First-principles data

Compound & Symmetry & System & Functional & Remark & Surface energy [J/m²] \\
\hline
Cs5 Sb3 Sr2 (100) surface & #139 & film thickness 11.7 Å & PBEsol & - & 0.27 \\
ordered Sn0.5Si0.5O2 (010) surface & #65 & film thickness 12.9 Å & LDA & - & 1.49 \\
ordered Ga0.5Al0.5N (11-20) surface & #156 & film thickness 6.3 Å & PET-OMAD-S+D3(BJ) (machine-learned potential) & - & 2.50 \\
In1 N3 Sc2 (10-10) surface & #164 & film thickness 11.2 Å & r²SCAN & doubtful: it includes the strain energy of another functional's geometry & 3.12 \\
AgCuSn & I4/mmm & (001) surface, 6.4 Å film & r²SCAN & - & 0.46 \\
Co2NiSi6 & P-3m1 & (11-20) surface, 5.7 Å film & PBE & - & 1.61 \\
Ca1 Cd2 P2 (11-20) surface & #164 & film thickness 8.5 Å & LAK & doubtful: it includes the strain energy of another functional's geometry & 0.81 \\
nickel(II) sulfide (001) surface & #225 & film thickness 18.6 Å & LDA & doubtful: it includes the strain energy of another functional's geometry & 0.87 \\
Co1 Cu1 Ni1 (100) surface & #44 & film thickness 4.9 Å & PBEsol & - & 2.46 \\
marcasite-type nickel diantimonide (100) surface & - & film thickness 13.1 Å & PET-OMat-S (machine-learned potential) & - & 0.97 \\
Cd2 S3 Te1 Zn2 (11-20) surface & #156 & film thickness 10.1 Å & PBEsol & - & 0.17 \\
Ag1 As2 Cu1 Te2 (100) surface & #31 & film thickness 8.7 Å & SCAN & doubtful: it includes the strain energy of another functional's geometry & 0.32 \\
NiAs-type chromium antimonide (11-20) surface & #194 & film thickness 8.0 Å & r²SCAN & doubtful: it includes the strain energy of another functional's geometry & 1.05 \\
MoP2 & Cmc21 & (010) surface, 11.1 Å film & SevenNet-l3i5 (machine-learned potential) & - & 0.76 \\
2H-gallium antimonide (10-10) surface & - & film thickness 14.9 Å & PBE+D3(BJ) & doubtful: it includes the strain energy of another functional's geometry & 0.61 \\
niobium arsenide (110) surface & #109 & film thickness 7.3 Å & PBE & doubtful: it includes the strain energy of another functional's geometry & 1.81 \\